compound & symmetry & system & measured & theory & remark & E_form [eV atom⁻¹] \\
\hline
tetragonal LuFeC2 & P4/nmm & - & - & OFR2 & doubtful: it includes the strain energy of another functional's geometry & -0.35 \\
triclinic Ti4CoNi3 & P-1 & P-1 order with 38% unlike pairs & - & PET-OMat-S (machine-learned potential) & - & -0.39 \\
BaMoS3 & Pm-3m & - & - & HSE06 & - & -1.11 \\
rhombohedral KClF6 & R-3m & - & - & SCAN & doubtful: it includes the strain energy of another functional's geometry & -1.29 \\
tetragonal caesium lead bromide (CsPbBr3) & I4/mcm & - & - & PBEsol & - & -1.42 \\
orthorhombic Ta4V2Ge5 & Ibam & - & - & PET-OMat-S (machine-learned potential) & - & -0.32 \\
SrB2F8 & P-3m1 & - & SrB2F8 (phase not stated): formation enthalpy -921 kcal/mol (298 K) & r2SCAN & doubtful: it includes the strain energy of another functional's geometry & -3.42 \\
CdSiO3 & Pnma & - & CdSiO3 (monoclinic, P21/c): formation enthalpy -1189 kJ/mol, or -2.465 eV/atom (298 K) & optPBE-vdW & doubtful: it includes the strain energy of another functional's geometry & -2.00 \\
rhombohedral CsLaSTe & R3m & - & - & LDA & doubtful: it includes the strain energy of another functional's geometry & -1.70 \\
monoclinic dithiobiurea (C2H6N4S2) & P21/c & - & - & r²SCAN+D3(BJ) & - & -0.04 \\
monoclinic Sc6YInAl4N12 & Cm & - & - & r²SCAN+rVV10 & doubtful: it includes the strain energy of another functional's geometry & -1.62 \\
trigonal ZrNb5C4 & P3m1 & - & - & MS1 & - & -0.40 \\
cubic indium mononitride & - & - & InN (wurtzite, P63mc): formation enthalpy -4.6 kcal/mol (298 K) & rSCAN & - & -0.08 \\
cubic CuCr5Se8 & F-43m & - & - & PBEsol & - & -0.42 \\
HfNb2P & Cmcm & - & - & LDA & doubtful: it includes the strain energy of another functional's geometry & -0.81 \\
cubic beryllium peroxide (BeO2) & Pa-3 & - & - & TM & - & -1.54 \\
monoclinic Ti3RhCo4Ir4 & P2/m & - & - & HSE06 & doubtful: it includes the strain energy of another functional's geometry & -0.64 \\
rhombohedral BaP2HfO6 & R-3 & - & - & r2SCAN & - & -2.85 \\
tetragonal YAlO2S & P4mm & - & - & r2SCAN & - & -3.11 \\
tetragonal Ca2Pd4AgSb3 & P-4m2 & - & - & MS1 & doubtful: it includes the strain energy of another functional's geometry & -0.75 \\
Ba2AuAg3Pb4 & P-4m2 & - & - & PBEsol & - & -0.32 \\
hexagonal CaHgSn & P63/mmc & - & - & HSE06 & doubtful: it relaxed to a cell whose proportions differ from the given one's by over 8% & -0.50 \\
tetragonal Nb2MoWSe10 & P-4m2 & - & - & r2SCAN & - & -0.30 \\
trigonal AuCu2InSn4 & P-3m1 & - & - & PBEsol & - & -0.06 \\
LaAu4Ga3 & P4/mmm & - & - & PBEsol & - & -0.48 \\
monoclinic ordered In0.625Ga0.375Sb & C2/m & - & - & r2SCAN & - & 0.01 \\
tetragonal UPdBi2 & P4/nmm & - & - & PET-OMat-S (machine-learned potential) & - & -0.19 \\
monoclinic ordered MgSe0.5Te0.5 & Cm & Cm order & - & MS2 & doubtful: it includes the strain energy of another functional's geometry & -1.13 \\
tetragonal Sc2PtAl4Sn2 & I4/mmm & - & - & TPSS & doubtful: it includes the strain energy of another functional's geometry & -0.59 \\
rhombohedral AuCuO2 & R-3m & - & - & HSE06 & doubtful: it includes the strain energy of another functional's geometry & 0.23 \\
orthorhombic In5N2Sb3 & Imm2 & - & - & PBEsol & - & 0.09 \\
cubic Pd7Ge & Fm-3m & - & - & AM05 & - & -0.23 \\